Simulation summary

| Formula | Case | Theory | Remark | Result |
|---|---|---|---|---|
| diamond (Fd-3m) with B_C defects at a concentration of 2.8×10²¹ cm⁻³ (site fraction 1.56%) | non-SOC calculation, ordered array of neutral impurities, host at its undoped r2SCAN lattice constants | LAK on r2SCAN geometries | not checked against measurements | energy of the VBM above the Fermi level for the undoped host at the same hole concentration, assuming rigid bands 0.540 eV; density of states at the Fermi energy for a rigid-band model of the pristine host with equal hole density 8.1e+21 per eV per cm³ |
| SiGe (F-43m) with In on 1.56% of the Si sites (3.7×10²⁰ cm⁻³) | ordered alloy, periodic array of neutral dopants, at the undoped r2SCAN lattice, no spin-orbit coupling | r2SCAN | not checked against measurements | energy of the VBM above the Fermi level for the undoped host at the same hole concentration, assuming rigid bands 0.190 eV; density of states at the Fermi energy for a rigid-band model of the pristine host with equal hole density 3e+21 per eV per cm³ |
| 3C-SiC (space group F-43m) doped with 1.5×10²¹ cm⁻³ B occupying 3.12% of the Si sites | non-SOC calculation, ordered array of neutral impurities, host at its undoped r2SCAN lattice constants | TASK on r2SCAN geometries | not checked against measurements | hole Fermi energy measured down from the top of the valence band 0.165 eV; EC − EF 2.132 eV |
| Se-site-doped 2H-MoSe2 (P63/mmc) with an atomic ratio As/(Se + As) of 1.56% (5.0×10²⁰ cm⁻³) | layered crystal in bulk form, neutral dopant superlattice, r2SCAN+rVV10 cell parameters of the undoped host, SOC excluded | r2SCAN on r2SCAN+rVV10 geometries | not checked against measurements; the sampled k-points may miss some valleys | Fermi energy below the valence band edge for jellium doping of the pure host to the same hole density 0.239 eV |